Q: What does r²SCAN+rVV10 give for SiC$_2$F$_5$ (C2/m, #12)?
A: The formation enthalpy is -2.40 eV atom⁻¹.